Calculated properties

compound & case & functional & remark & result \\
\hline
SiOCH model surface of methylated a-SiO$_{2}$ (2.8 Si-CH$_{3}$/nm², 1.4 OH/nm²) & methanesulfonic acid adsorbed, 1.45 nm² cell, gas at 10 Pa & transition-state theory on rev-vdW-DF2//r2SCAN+rVV10 & not checked against measurements; one patch of a glass that a learned potential made; the slab may have a lower form & log10(equilibrium coverage) of the molecularly adsorbed species at 250 °C, as a fraction of sites and with reactions neglected -5.5 \\
bare ruthenium(0001) & tricarbonyl(trimethylenemethane)ruthenium adsorbed on a full inhibitor layer of isopropanol (bound by iPrOH → C3H7O* + ½ H2; 3.8 per nm²), less one molecule per cell,, 1.57 nm² cell, gas at 10 Pa & transition-state theory on rev-vdW-DF2//r2SCAN+rVV10 & not checked against measurements; the inhibitors move aside, over an unknown barrier; with estimated vibrations & log10(equilibrium coverage) of the molecularly adsorbed species at 250 °C, as a fraction of sites and with reactions neglected 0.0 \\
bare tungsten(110) & bis(tert-butylimido)bis(dimethylamido)molybdenum adsorbed on a full inhibitor layer of butylphosphonic acid (bound by BuPO3H2 → PC4H10O3* + ½ H2; 5.4 per nm²), less one molecule per cell,, 1.48 nm² cell, gas at 10 Pa & transition-state theory on r2SCAN+rVV10 & not checked against measurements; the reference layer relaxed to a lower form; with estimated vibrations & log10(equilibrium coverage) of the molecularly adsorbed species at 250 °C, as a fraction of sites and with reactions neglected -10.1 \\
amorphous HfO$_{2}$ surface with an OH density of 6.7 nm⁻² & bis(ethylcyclopentadienyl)ruthenium adsorbed on a full inhibitor layer of ethanol (bound by EtOH + OH* → C2H5O* + H2O; 5.9 per nm²), 1.19 nm² cell, gas at 10 Pa & transition-state theory on HSE06-D3(BJ)//r2SCAN+rVV10 & not checked against measurements; one patch of a glass that a learned potential made; with estimated vibrations & log10(equilibrium coverage) of the molecularly adsorbed species at 250 °C, as a fraction of sites and with reactions neglected -6.9 \\
pristine TiN(100) & tetrakis(dimethylamido)hafnium adsorbed on a full inhibitor layer of bis(dimethylamino)dimethylsilane (bound by SiMe2(NMe2)2 → SiC4H12N* + C2H6N*; 1.1 per nm²), 1.78 nm² cell, gas at 10 Pa & transition-state theory on r2SCAN+rVV10 & not checked against measurements; with estimated vibrations & log10(equilibrium coverage) of the molecularly adsorbed species at 250 °C, as a fraction of sites and with reactions neglected -7.9 \\
amorphous Si$_{3}$N$_{4}$ with 4.3 NH$_{2}$ and 4.3 NH per 100 Å² of surface & HfCl4 adsorbed, 1.16 nm² cell, gas at 10 Pa & transition-state theory on HSE06-D3(BJ)//r2SCAN+rVV10 & not checked against measurements; one patch of a glass that a learned potential made; the slab has a lower form & log10(equilibrium coverage) of the molecularly adsorbed species at 250 °C, as a fraction of sites and with reactions neglected 0.0 \\
bare molybdenum(110) & MoCl5 adsorbed on a full inhibitor layer of isopropanol (bound by iPrOH → C3H7O* + ½ H2; 3.9 per nm²), 1.54 nm² cell, gas at 10 Pa & transition-state theory on r2SCAN+rVV10 & not checked against measurements; the inhibitors move aside, over an unknown barrier; with estimated vibrations & log10(equilibrium coverage) of the molecularly adsorbed species at 400 °C, as a fraction of sites and with reactions neglected 0.0 \\
hydroxylated monoclinic ZrO2(-111), with 4.5 bridging OH per nm² & tetrakis(tert-butoxo)hafnium adsorbed, 1.33 nm² cell, gas at 10 Pa & transition-state theory on r2SCAN+rVV10 & not checked against measurements; includes a rearrangement of the surface & log10(equilibrium coverage) of the molecularly adsorbed species at 250 °C, as a fraction of sites and with reactions neglected 0.0 \\
AlN(0001), with NH2 on three in four of the top Al atoms and NH3 on the rest & MoOF4 adsorbed, 1.00 nm² cell, gas at 10 Pa & transition-state theory on r2SCAN+rVV10 & not checked against measurements; includes a surface proton's move; the polar slab has an unscreened field & log10(equilibrium coverage) of the molecularly adsorbed species at 250 °C, as a fraction of sites and with reactions neglected -4.1 \\
bare copper(111) & tris(dimethylamino)(methyl)silane adsorbed, 0.88 nm² cell, gas at 10 Pa & transition-state theory on rev-vdW-DF2//r2SCAN+rVV10 & this method missed its lab check on desorption & log10(equilibrium coverage) of the molecularly adsorbed species at 250 °C, as a fraction of sites and with reactions neglected -11.1 \\
amorphous TiO2 with 4.1 OH per nm² & H2 adsorbed on a full inhibitor layer of butylphosphonic acid (bound by BuPO3H2 + OH* → PC4H10O3* + H2O; 3.4 per nm²), 1.46 nm² cell, gas at 10 Pa & transition-state theory on ωB97M-V//r2SCAN+rVV10 & r2SCAN+rVV10 missed its lab check on layers' densities and losses; one patch of a glass that a learned potential made & log10(equilibrium coverage) of the molecularly adsorbed species at 250 °C, as a fraction of sites and with reactions neglected -6.8 \\
amorphous Al2O3 with 7.2 OH per nm² & bis(ethylbenzene)molybdenum adsorbed on a full inhibitor layer of aniline (bound by aniline + OH* → C6H6N* + H2O; 4.5 per nm²), 1.11 nm² cell, gas at 10 Pa & transition-state theory on optB88-vdW//r2SCAN+rVV10 & not checked against measurements; crowded by its periodic images; one patch of a glass that a learned potential made; the slab has a lower form; with estimated vibrations & log10(equilibrium coverage) of the molecularly adsorbed species at 250 °C, as a fraction of sites and with reactions neglected -5.9 \\
Si(100)-p(2×2) (bare surface, buckled dimers) & SiH4 adsorbed, 1.18 nm² cell, gas at 10 Pa & transition-state theory on HSE06-D3(BJ)//r2SCAN+rVV10 & not checked against measurements & log10(equilibrium coverage) of the molecularly adsorbed species at 250 °C, as a fraction of sites and with reactions neglected -5.6 \\